Simulation summary

We ran rev-vdW-DF2 on the band of the O-H stretch of OH bonded to two Hf (2 modes per cell) at the reacting site before the step O-H* + MoO2Cl2 → O-MoO2Cl* + HCl on amorphous HfO₂ slab bearing 6.7 OH per square nanometer of surface (computational cell 1.2 nm² in area) (remark: one small patch, and a learned potential made the glass) and found that its average bond length for the stretching mode is 0.972 Å.
When the band of the O-H stretch of weakly hydrogen-bonded OH bonded to Si (the higher in wavenumber of 2 such; one mode per cell) at the reacting site before the step O-HfBr3* + NH3 → O-HfBr2(NH2)* + HBr (earlier: HfBr4 binds at O-H and loses Br as HBr) on Q³ α-cristobalite SiO₂(101) surface (4.9 SiOH nm⁻²) (computational cell 1.6 nm² in area) is calculated with DFT (PBEsol), the average bond length for the stretching mode is 0.977 Å.
When the band of the Mo-N stretch of N bonded to Mo and Si (mixed with the Si-N stretch of N bonded to Mo and Si; twist of NH2 bonded to two Si; one mode per cell) at the reacting site after the step N-MoF5* + NH3 → N-MoF4(NH2)* + HF (earlier: MoF6 binds at N-H and loses F as HF; one surface proton had also moved) on β-Si₃N₄(0001) surface terminated with 6.0 NH₂ and 6.0 NH per nm² (computational cell 1.5 nm² in area) is calculated with rev-vdW-DF2 (remark: the product may have lower forms), the average bond length for the stretching mode is 1.781 Å.
When the band of the Ge-H stretch of GeH bonded to three Ge (the higher in wavenumber of 2 such; 2 modes per cell) at the reacting site after the step Ge-H* + SiMe3(NMe2) → Ge-SiMe3* + HNMe2 on hydrogen-terminated germanium (111) with one hydrogen atom on every surface atom (computational cell 1.2 nm² in area) is calculated with r²SCAN+rVV10 (remark: the product may have lower forms), the average bond length for the stretching mode is 1.542 Å and the Cartesian interatomic force constant along the bond is 14.9 eV/Å².